Simulation summary

Formula	Space group	Theory	Remark	Net moment [μB per atom]
Be2Ga2Al4O11	C2/c	DFT-r2SCAN	-	0.00
Sc3Hf2Ga3	P63/mcm	DFT-r2SCAN	-	0.00
W23Sn3Bi3	Pma2	r2SCAN+rVV10	-	0.00
CeSc8Ge2S8	P2/m	DFT-r2SCAN	the magnetic order is undecided	0.06
Ru2Rh3	P-3m1	DFT-r2SCAN	-	0.00
Lu2(CN2)3	R-3c	DFT-r2SCAN	-	0.00
Sr32Ge8N31Cl	P1	r2SCANh	-	0.00
La2Bi4O9	C2	r2SCAN+rVV10	-	0.00
Pt5Al2Ge	Pbam	DFT-r2SCAN	-	0.00
MnP-type iridium monosilicide	-	r2SCAN+rVV10	-	0.00
CsW6O16F5	P1	HSE06+D3	-	0.00
MgInI3	R-3	HSE06+D3	-	0.00
Zr2N2Te	P63/mmc	r2SCAN+rVV10	-	0.00
CaSnTe2	Cmcm	r2SCAN+rVV10	-	0.00
Sr4NiOsO8	Cmmm	DFT-r2SCAN	the magnetic order is undecided	0.29
Ta2Co5Rh	P4/mmm	DFT-r2SCAN	-	0.46
Na7TlCl8	R-3m	r2SCAN+rVV10	-	0.00
MoFe17NiAs10	P2	DFT-r2SCAN	the magnetic order is undecided	1.62
Nb4Mo10P7S14	P321	r2SCAN+rVV10	-	0.00
Zr3Bi2N2	R-3m	DFT-r2SCAN	-	0.00
NaHf4Cu2Si4As2Se2Cl	I4/mmm	r2SCAN+rVV10	-	0.00
LaSc3HfGeN3	Cmcm	DFT-r2SCAN	the magnetic order is undecided	0.04
Yb2C	P-3m1	DFT-r2SCAN	the magnetic order is undecided	0.00
HfTi2SbN2	P63/mmc	DFT-PBEsol	-	0.00
Zn7OsW8O32	P2	r2SCAN+U	-	0.00
AgTaS3	Pnma	DFT-r2SCAN	-	0.00
CuAl3As2Se2	P-4m2	DFT-r2SCAN	-	0.00
Ac2NiPdIn	Amm2	DFT-r2SCAN	-	0.00
PdZr2N3	P21/m	DFT-r2SCAN	-	0.00
IrSbS	Pca21	DFT-r2SCAN	-	0.00
RhPdZnIn	F-43m	r2SCAN+rVV10	-	0.00
Nb8NiBeSi2	P422	DFT-r2SCAN	-	0.00